Q: What does r²SCAN give for Sc5Ge3 (P63/mcm)?
A: The net magnetization is 0.00 μB per atom.